First-principles data

a free pair of neutral nitrogen and tungsten atoms (lowest state found, referenced to the free atoms) was studied in scalar-relativistic MP2 (remark: not checked against measurements), where its interatomic potential energy U(r) at r = 0.2 Å equals 8162.5 eV, its interatomic potential energy U(r) at r = 0.25 Å equals 4983.2 eV, its interatomic potential energy U(r) at r = 0.3 Å equals 3243.0 eV, its interatomic potential energy U(r) at r = 0.35 Å equals 2174.3 eV, its interatomic potential energy U(r) at r = 0.4 Å equals 1495.8 eV and its interatomic potential energy U(r) at r = 0.45 Å equals 1058.9 eV.
interstitial C at the (10 -6 -4 1)/(8 -6 -2 -9) asymmetric grain boundary (70°) of hcp Ru (site ranked 1 of 94 by stability with a machine-learned interatomic potential (1 = most stable), 0.99 solute atoms/nm²) was studied in r²SCAN + Landauer transport (remark: this method missed its lab check on pure metals' clean boundaries), where its solute-induced increase in specific grain boundary resistance equals -0.022 fΩ m², its RA equals 0.737 fΩ m², its mean electron reflectivity seen from the (10 -6 -4 1) grain equals 50.8 %, its mean electron reflectivity seen from the (8 -6 -2 -9) grain equals 56.7 % and its areal Landauer conductance equals 0.7294 ×10¹⁵ S/m².
Within r²SCAN+rVV10, polar orthorhombic (Pca21) ZrO2 with Ti on 6.25% of the cation sites ((111) film at -1% biaxial strain, one quasi-random Zr30Ti2O64 cell) (remark: not checked against measurements) is found to have an a-axis lattice constant of 5.239 angstrom, a b-axis length of 5.019 angstrom and a lattice constant c of 5.048 angstrom.
Within transition-state theory on optB88-vdW//r²SCAN+rVV10, the reaction MoO2Cl2 → MoO2Cl* + Cl* at a full inhibitor layer of ethanethiol (bound by EtSH → C2H5S* + ½ H2; 5.9 per nm²) on bare Mo(110) (1.54 nm² cell, gas at 10 Pa) (remark: not checked against measurements; from a constrained structure, not a true saddle; the adsorbed precursor is ionized, so this holds only at about one per cell; the product can fall back, so it assumes a further step that takes 1 s; the top may be a constrained point on the way into the layer; with estimated vibrations) is found to have a log10 of the site-normalised net rate (s⁻¹) at 250 °C, parallel reactions not considered of -1.4, a log10 of the site-normalised net rate (s⁻¹) at 400 °C, parallel reactions not considered of -1.2 and a log10 of the site-normalised net rate (s⁻¹) at 550 °C, parallel reactions not considered of -2.6.
Within RPBE on rescaled rev-vdW-DF2 geometries, substitutional Ru at a lattice site 2.2 Å below the stepped Ir(211) surface (remark: the same calculation in rev-vdW-DF2 missed its lab check on pure metals) is found to have an E_sub (Ru replacing Ir, solid Ru and Ir as references) of -0.21 eV and an energy of segregation from the corresponding site 4.6 Å deep to this site (negative if favorable) of -0.04 eV.
Within rev-vdW-DF2, Mo(PF3)2* dissociation to Mo(PF3)* + PF3* on Mo3Si(110)-Si (remark: this method puts whole depositions too far uphill) is found to have an energy change of the surface reaction, each species adsorbed on its own of 0.06 eV.
vapor-phase CoF(CO) splitting into neutral CoF and CO fragments was studied in r²SCAN-D4//ωB97X-D3(BJ) (remark: not checked against measurements; a ground state's spin is unsure), where its energy required to break the bond at T = 0 K equals 2.48 eV.
an isolated Co adatom on a pseudomorphic Nb monolayer on Ta(110) was studied in transition-state theory on RPBE with r²SCAN+rVV10's prefactor (remark: not checked against measurements; functionals disagree on its spin; the added element's arrangement is assumed), where its hop frequency per pathway in the easiest direction at 25 °C equals 140000 s⁻¹, its hop frequency per pathway in the easiest direction at 100 °C equals 3.6e+06 s⁻¹, its hop frequency per pathway in the easiest direction at 250 °C equals 1.5e+08 s⁻¹ and its hop frequency per pathway in the easiest direction at 400 °C equals 1.2e+09 s⁻¹.
Si substituting for Al at the coincidence interface of Al3Sc(111) with two sheets of graphene (substituting on the most open Al site, one solute atom per 0.87 nm², matched at 3:16 surface cells, rotated by 30°, graphene strained by 1.8% and 1.8%) was studied in r²SCAN+rVV10 (remark: not checked against measurements; an idealized interface, with no sites tried inside the graphene), where its bulk-to-segregation-site energy difference for the solute, substitutional in bulk Al3Sc as reference (negative = exothermic segregation) equals -0.55 eV.
Within rev-vdW-DF2, CHOH adsorbed on Ni(111) is found to have a d_min(C–Ni), adsorbate C to surface Ni of 1.92 angstrom, a d_min(H–Ni), adsorbate H to surface Ni of 1.68 angstrom, a d(C–H) in the adsorbate of 1.19 angstrom, a d(C–O) in the adsorbate of 1.36 angstrom and a d(O–H) in the adsorbate of 0.98 angstrom.
Within binary-encounter-Bethe (BEB) theory on Hartree-Fock orbitals with an ωB97M-V threshold, gaseous SiH2(NMe2) (name: (dimethylamido)dihydridosilicon) (remark: not checked against measurements) is found to have a total electron ionization cross section at 8 eV of 0.188 Å², a total electron ionization cross section at 10 eV of 0.574 Å², a total electron ionization cross section at 12 eV of 1.05 Å², a total electron ionization cross section at 15 eV of 2.11 Å², a total electron ionization cross section at 20 eV of 4.61 Å² and a total electron ionization cross section at 30 eV of 8.36 Å².
Within HSE06 ΔSCF on r²SCAN geometries, an O atom (of a hydroxyl; neighbours In at 2.19 Å (which has 6 O), In at 2.21 Å (5 O), In at 2.30 Å (5 O); H at 0.971 Å; 0.97 Å from the defect) at an O vacancy holding two H (charge +2; as one H on metal and a hydroxyl; the missing O was bonded to 2 Ga and 1 Zn; nearest metals Ga at 2.0 Å, Zn at 2.1 Å, Ga at 2.5 Å, Ga at 3.1 Å and In at 3.4 Å) in glassy InGaZnO4 (remark: a learned potential made the glass; without the cell's charged background, about 0.2 eV higher per unit of positive charge) is found to have an EB(O 1s) − ⟨EB(O 1s, defect-free film)⟩ of 1.64 eV.